First-principles data

ordered MgS<sub>0.5</sub>Te<sub>0.5</sub> [P3m1] was studied in PBEsol, where its E<sub>f</sub> equals -1.06 eV atom⁻¹.
PtRu [P-6m2] was studied in PBEsol, where its V/N equals 14.2 Å^3/atom.
Within r²SCAN, HfO<sub>6</sub>Sr<sub>2</sub>Zr [I4/m] (-0.8% equibiaxial strain in (001)) is found to have a V/N of 13.6 Å^3/atom.
Within LDA, S<sub>2</sub>Se<sub>2</sub>TiV [P3m1] is found to have a magnetic moment per atom of 0.10 μB/atom.